orthorhombic B2 Rh5 Sn1 [Immm], Mössbauer hyperfine parameters of 119Sn by r²SCAN -> isomer shift (IS) at the Sn site relative to CaSnO₃ or SnO₂ 1.53 mm/s, electric quadrupole splitting at the tin nucleus -1.03 mm/s, electric field gradient V_zz at Sn 12.4 ×10²¹ V/m², Sn quadrupolar asymmetry parameter η_Q 0.10
cubic Hf1 Ir1 Ni1 Sn1 [F-43m], Mössbauer hyperfine parameters of 119Sn by r²SCAN -> isomer shift (IS) at the Sn site relative to CaSnO₃ or SnO₂ 1.17 mm/s, electric quadrupole splitting at the tin nucleus 0.00 mm/s
LaAu5Ga2Sn [P4/mmm], 119Sn Mössbauer spectrum by r²SCAN -> isomer shift (IS) at the Sn site relative to CaSnO₃ or SnO₂ 2.43 mm/s, electric quadrupole splitting at the tin nucleus 0.24 mm/s, electric field gradient V_zz at Sn -2.87 ×10²¹ V/m², Sn quadrupolar asymmetry parameter η_Q 0.00
rhombohedral Ca1 Cl6 In2 Sn1 [R3], Mössbauer hyperfine parameters of 119Sn by r2SCAN+rVV10 -> isomer shift (IS) at the Sn site relative to CaSnO₃ or SnO₂ 4.28 mm/s, electric quadrupole splitting at the tin nucleus -0.06 mm/s, electric field gradient V_zz at Sn 0.70 ×10²¹ V/m², Sn quadrupolar asymmetry parameter η_Q 0.00
tetragonal Al1 Mg6 Sn1 [P4/mmm], Mössbauer hyperfine parameters of 119Sn by r²SCAN -> isomer shift (IS) at the Sn site relative to CaSnO₃ or SnO₂ 2.07 mm/s, electric quadrupole splitting at the tin nucleus -0.26 mm/s, electric field gradient V_zz at Sn 3.13 ×10²¹ V/m², Sn quadrupolar asymmetry parameter η_Q 0.00
orthorhombic Ba2 Sn1 Te5 [Pnma], Mössbauer hyperfine parameters of 119Sn by r2SCAN+rVV10 -> isomer shift (IS) at the Sn site relative to CaSnO₃ or SnO₂ 1.98 mm/s, electric quadrupole splitting at the tin nucleus 0.97 mm/s, electric field gradient V_zz at Sn -11.7 ×10²¹ V/m², Sn quadrupolar asymmetry parameter η_Q 0.18
monoclinic Ca8 Pd2 Sn1 [C2/m], Mössbauer hyperfine parameters of 119Sn by r²SCAN -> isomer shift (IS) at the Sn site relative to CaSnO₃ or SnO₂ 1.87 mm/s, electric quadrupole splitting at the tin nucleus -0.71 mm/s, electric field gradient V_zz at Sn 8.36 ×10²¹ V/m², Sn quadrupolar asymmetry parameter η_Q 0.43
LaNi2GaSn [P4/nmm], 119Sn Mössbauer spectrum by r²SCAN -> isomer shift (IS) at the Sn site relative to CaSnO₃ or SnO₂ 1.72 mm/s, electric quadrupole splitting at the tin nucleus -0.22 mm/s, electric field gradient V_zz at Sn 2.69 ×10²¹ V/m², Sn quadrupolar asymmetry parameter η_Q 0.00
rhombohedral Ca1 Cu2 Mg2 Sn2 [R-3m], Mössbauer hyperfine parameters of 119Sn by r²SCAN -> isomer shift (IS) at the Sn site relative to CaSnO₃ or SnO₂ 1.75 mm/s, electric quadrupole splitting at the tin nucleus -0.32 mm/s, electric field gradient V_zz at Sn 3.85 ×10²¹ V/m², Sn quadrupolar asymmetry parameter η_Q 0.00
Sc4Rh2PdSn [R-3m], 119Sn Mössbauer spectrum by r²SCAN -> isomer shift (IS) at the Sn site relative to CaSnO₃ or SnO₂ 1.88 mm/s, electric quadrupole splitting at the tin nucleus -0.02 mm/s, electric field gradient V_zz at Sn 0.23 ×10²¹ V/m², Sn quadrupolar asymmetry parameter η_Q 0.00
tetragonal Rh2 Sn1 Ta1 [I4/mmm], Mössbauer hyperfine parameters of 119Sn by r²SCAN -> isomer shift (IS) at the Sn site relative to CaSnO₃ or SnO₂ 1.24 mm/s, electric quadrupole splitting at the tin nucleus -0.86 mm/s, electric field gradient V_zz at Sn 10.4 ×10²¹ V/m², Sn quadrupolar asymmetry parameter η_Q 0.00
beta-tin(II) sulfide [Cmcm], Mössbauer hyperfine parameters of 119Sn by r2SCAN+rVV10 -> isomer shift (IS) at the Sn site relative to CaSnO₃ or SnO₂ 3.43 mm/s, electric quadrupole splitting at the tin nucleus 1.39 mm/s, electric field gradient V_zz at Sn -16.8 ×10²¹ V/m², Sn quadrupolar asymmetry parameter η_Q 0.08
hexagonal La1 Pt4 Sn2 Y1 [P-6m2], Mössbauer hyperfine parameters of 119Sn by r²SCAN -> isomer shift (IS) at the Sn site relative to CaSnO₃ or SnO₂ 1.54 mm/s, electric quadrupole splitting at the tin nucleus -1.18 mm/s, electric field gradient V_zz at Sn 14.3 ×10²¹ V/m², Sn quadrupolar asymmetry parameter η_Q 0.00
hexagonal Bi1 C2 Nb4 Sn1 [P-6m2], Mössbauer hyperfine parameters of 119Sn by r²SCAN -> isomer shift (IS) at the Sn site relative to CaSnO₃ or SnO₂ 1.98 mm/s, electric quadrupole splitting at the tin nucleus 2.17 mm/s, electric field gradient V_zz at Sn -26.2 ×10²¹ V/m², Sn quadrupolar asymmetry parameter η_Q 0.00
CaYNi4Sn2 [P-6m2], 119Sn Mössbauer spectrum by r²SCAN -> isomer shift (IS) at the Sn site relative to CaSnO₃ or SnO₂ 1.51 mm/s, electric quadrupole splitting at the tin nucleus -1.63 mm/s, electric field gradient V_zz at Sn 19.7 ×10²¹ V/m², Sn quadrupolar asymmetry parameter η_Q 0.00
monoclinic Ga2 Pd1 Sn1 [P2₁/m], Mössbauer hyperfine parameters of 119Sn by r²SCAN -> isomer shift (IS) at the Sn site relative to CaSnO₃ or SnO₂ 2.37 mm/s, electric quadrupole splitting at the tin nucleus 0.87 mm/s, electric field gradient V_zz at Sn -10.1 ×10²¹ V/m², Sn quadrupolar asymmetry parameter η_Q 0.48
Zr4SnN2S [P-6m2], 119Sn Mössbauer spectrum by r²SCAN -> isomer shift (IS) at the Sn site relative to CaSnO₃ or SnO₂ 2.03 mm/s, electric quadrupole splitting at the tin nucleus 2.25 mm/s, electric field gradient V_zz at Sn -27.2 ×10²¹ V/m², Sn quadrupolar asymmetry parameter η_Q 0.00
monoclinic F7 In1 Sn1 [P2₁/c], Mössbauer hyperfine parameters of 119Sn by r²SCAN -> isomer shift (IS) at the Sn site relative to CaSnO₃ or SnO₂ -0.39 mm/s, electric quadrupole splitting at the tin nucleus 0.20 mm/s, electric field gradient V_zz at Sn -2.32 ×10²¹ V/m², Sn quadrupolar asymmetry parameter η_Q 0.56
trigonal In2 La3 Sn1 [P-3m1], Mössbauer hyperfine parameters of 119Sn by r²SCAN -> isomer shift (IS) at the Sn site relative to CaSnO₃ or SnO₂ 2.00 mm/s, electric quadrupole splitting at the tin nucleus -0.73 mm/s, electric field gradient V_zz at Sn 8.77 ×10²¹ V/m², Sn quadrupolar asymmetry parameter η_Q 0.00
cubic Ca6 N1 O1 Sn2 [Fm-3m], Mössbauer hyperfine parameters of 119Sn by r²SCAN -> isomer shift (IS) at the Sn site relative to CaSnO₃ or SnO₂ 1.79 mm/s, electric quadrupole splitting at the tin nucleus 0.00 mm/s
rhombohedral ordered Sn₀.₅Ge₀.₅Te [R3m], Mössbauer hyperfine parameters of 119Sn by r2SCAN+rVV10 -> isomer shift (IS) at the Sn site relative to CaSnO₃ or SnO₂ 3.30 mm/s, electric quadrupole splitting at the tin nucleus 0.54 mm/s, electric field gradient V_zz at Sn -6.50 ×10²¹ V/m², Sn quadrupolar asymmetry parameter η_Q 0.00
trigonal C1 N1 Sn2 Zr4 [P-3m1], Mössbauer hyperfine parameters of 119Sn by r²SCAN -> isomer shift (IS) at the Sn site relative to CaSnO₃ or SnO₂ 2.04 mm/s, electric quadrupole splitting at the tin nucleus 2.40 mm/s, electric field gradient V_zz at Sn -28.9 ×10²¹ V/m², Sn quadrupolar asymmetry parameter η_Q 0.00
monoclinic Au3 Sn1 Sr3 [C2/m], Mössbauer hyperfine parameters of 119Sn by r²SCAN -> isomer shift (IS) at the Sn site relative to CaSnO₃ or SnO₂ 2.03 mm/s, electric quadrupole splitting at the tin nucleus -0.99 mm/s, electric field gradient V_zz at Sn 11.7 ×10²¹ V/m², Sn quadrupolar asymmetry parameter η_Q 0.32
NiPdCuSn [F-43m], 119Sn Mössbauer spectrum by r²SCAN -> isomer shift (IS) at the Sn site relative to CaSnO₃ or SnO₂ 1.34 mm/s, electric quadrupole splitting at the tin nucleus 0.00 mm/s